DFT results

| Formula | Space group | System | Theory | Remark | Result |
|---|---|---|---|---|---|
| 4H-SiC | P63mc | Te on Si's site next to a vacancy of Si, in the lowest form on its migration path | r²SCAN | a rival form or path lies close; not checked against measurements | relaxation volume (charge state +1, electron reservoir at the VBM) -0.3 Å3; relaxation volume in charge state +1 with the Fermi level at the conduction band minimum 0.1 Å3 |
| ferroelectric orthorhombic hafnia | - | N-vacancy pair (N_O–Vac_O), in its lowest form at each charge | DD-r2SCAN | not checked against measurements | relaxation volume (charge state +1, electron reservoir at the VBM) 1.4 Å3; relaxation volume in charge state +1 with the Fermi level at the conduction band minimum 3.3 Å3; formation energy shift per percent of tensile biaxial (001) strain, q = +1, at E_F = E_V 39 meV/%; formation energy change per unit tensile strain under [100] uniaxial stress, q = +1, E_F at the valence band maximum 9 meV/% |